K2CoO2 in P21/c was studied in r2SCAN+U, where its net magnetic moment μ equals 0.0 Bohr magnetons per atom.